First-principles data

Task: estimate the HSE06 result for intermetallic AuZn<sub>4</sub> (I4/mmm).
Answer: enthalpy of formation -0.11 eV atom⁻¹